Calculated properties

Compound	Space group	Case	Functional	Remark	Result
dissociative electron ionisation of an isolated Si(GeH3)Cl3 molecule giving neutral Si(GeH3)Cl2, Cl⁺ and 2 outgoing electrons	-	-	PBE0-D3(BJ)//ωB97X-D3(BJ)	not checked against measurements	thermochemical threshold Eth(0 K) 17.46 eV
α-quartz silicon(IV) oxide	-	Sn_Si–F_i center, charge 0, spin 1/2, about C1 symmetry, nucleus: Si with 4 O at 1.60 to 1.62 Å, 3.81 Å from the atom with the most spin	PBEsol on HSE06 geometries	HSE06, which gave the structure, may spread the hole too far; the isotropic part lacks core polarization	Si-29 contact hyperfine constant 0.53 MHz; ²⁹Si anisotropic HFCC A_aniso (A∥ = A_iso + 2A_aniso) -0.41 MHz
adsorbate-free Si(100) with buckled Si-Si dimers in a p(2×2) arrangement	-	C atom (bonded to H, 2 C and Hf; one of 5 alike) of intact adsorbed HfCp(NMe2)3, coverage 0.85 × 10¹⁴ cm⁻²	HSE06 ΔSCF on r²SCAN+rVV10 geometries	not checked against measurements; partly dissociated, with a bond stretched by over 18%; less sure, as electrons probably drifted into a level that the hole pulls down	carbon 1s core-electron binding energy shift (ΔCEBE) relative to C bonded to H, 2 C and Hf in tris(dimethylamino)cyclopentadienyl hafnium vapor 0.38 eV
elementary step Ru(CO)* → Ru* + CO* on the Al-terminated RuAl(100) slab	-	-	rev-vdW-DF2	-	ruthenium-carbon distance in the activated complex (bond being broken) 3.42 Å; transition-state imaginary-mode wavenumber with immobile slab atoms, sign dropped 47 1/cm; net atomic Bader charges summed over the adsorbate in the transition state -3.59 e; ZPE(TS) − ZPE(reactant state) -0.05 eV
Mo(110) surface reaction step MoOCl3(s) + AlH3(s) → AlH3Cl(s) + MoOCl2(s), with (s) denoting an adsorbed surface species	-	-	harmonic transition-state theory on rev-vdW-DF2	this method missed its lab check on barriers; only an estimate, as no saddle converged; further bonds break past the saddle	log10 of the forward rate constant in s⁻¹ at 200 °C, per site at unit coverages 3.6; log10 of the forward rate constant in s⁻¹ at 300 °C, per site at unit coverages 5.1; log10 of the forward rate constant in s⁻¹ at 400 °C, per site at unit coverages 6.2
Lu–Bi pair (neutral atoms, isolated)	-	lowest-energy state found, zero impact parameter, as a function of c.m. collision energy	scalar-relativistic r²SCAN	not checked against measurements	distance of closest approach at 300 eV 1.028 Å; distance of closest approach at 1000 eV 0.780 Å; distance of closest approach at 3000 eV 0.589 Å
cubic cadmium(II) telluride	-	point defect H_i, charge -1, C2v symmetry, local vibrational mode: the highest of 3, an asymmetric Cd-H-Cd stretch	PBEsol at r²SCAN's lattice	-	harmonic frequency calculated in the 64-atom host supercell with one k-point 1135 1/cm
IGZO	R3m	point defect Nb_Ga, ordered structure, charge state +2, phonon-carrier scattering neglected, defect concentration 1×10²⁰ cm⁻³, directionally averaged	PBEsol (partly with r²SCAN force constants) + T-matrix and Boltzmann transport	the same calculation in r2SCAN missed its lab check on dopants that give free carriers; the defect's scattering is probably a little low; the real, disordered material conducts heat much less well	κ_lat at room temperature with the defect modeled as a pure force-constant perturbation 21.1 W m-1 K-1
bare TiN(100) slab	-	reaction Ru(tmm)(CO)3 → Ru(tmm)(CO)2* + CO* (Ru(tmm)(CO)3 = tricarbonyl(trimethylenemethane)ruthenium) at a full inhibitor layer of pyridine (bound by pyridine → C5H4N* + ½ H2; 4.5 per nm²), surface cell area 1.78 nm²	rev-vdW-DF2//r²SCAN+rVV10	not checked against measurements; an unconfirmed saddle; its electronic state is in doubt; the top may be a constrained point on the way into the layer	transition-state energy relative to the separated reactants 1.47 eV; activation barrier from the adsorbed state 1.80 eV; ΔETS = ETS(with inhibitor) − ETS(without inhibitor), best site on each surface 1.77 eV
Ge4Se3S	P-1	F on S's site, an ordered alloy	r²SCAN+rVV10 with HSE06 band edges	this method missed its lab check on levels	ZPL of the conduction-band-to-defect transition (initial charge state 0) 0.74 eV; Franck-Condon shift dFC for capture of an electron by a center of charge 0 0.19 eV; average phonon energy ⟨ħω⟩ for electron trapping at a defect of charge 0 19 meV; Huang–Rhys factor (lower bound) for electron capture in the 0 charge state 9.7; classical electron capture barrier for charge state 0 0.40 eV; emission FWHM at room temperature for electron capture in charge state 0 0.24 eV
non-crystalline In–Ga–Zn oxide with [In]:[Ga]:[Zn] = 4:2:3	-	O atom (bonded to 2 In and 1 Zn at 1.87 to 2.08 Å), non-defective cell, melt-quench realization 2	LAK on r²SCAN geometries	such values missed their lab check; a learned potential made the glass	¹⁷O QCC (C_Q) 4.29 MHz
vapor-phase elimination of atomic O from PtOCl to give PtCl	-	-	CCSD(T)//ωB97X-D3(BJ)	not checked against measurements; some of this molecule's thresholds have a large triples correction; a ground state's spin is unsure	dissociation energy at 0 K 4.08 eV
fluorinated β-Ga2O3(010) with 11.6 F/nm²	-	reaction Ga* + 3 F* + H2O(g) → Ga vacancy + GaF2(OH)(g) + HF(g) at a top Ga atom (originally bonded to 3 F and 2 O), 1.37 nm² supercell	ωB97M-V//r²SCAN+rVV10	r2SCAN+rVV10 missed its lab check on which materials etch; the surface is metastable, as it has a lower form	total reaction energy per atom removed 5.07 eV
antiparallel bilayer of BN midway between Ab Ba and Ab Cb stacking	-	stacking sequence read from the bottom up, capital letters denote anions	r²SCAN+rVV10	not checked against measurements	energy relative to Ab Ba stacking 5.41 meV per unit cell; perpendicular distance between facing atomic planes of neighbouring layers 3.349 Å
an isolated pair of neutral Br and Zr atoms	-	lowest electronic state found, spin-unrestricted	scalar-relativistic r²SCAN	-	total spin squared ⟨S²⟩ at an interatomic distance of 2.2 Å 1.43
antipolar orthorhombic (Pbca) HfO2 with Gd on 6.25% of the cation sites, Si on 3.12% of the cation sites and compensating vacancies on 1.56% of the O sites	-	stress-free, one quasi-random Hf29Gd2SiO63 cell	DFT (PBEsol)	not checked against measurements	relative energy with respect to the ferroelectric Pca2_1 phase -10.2 meV per formula unit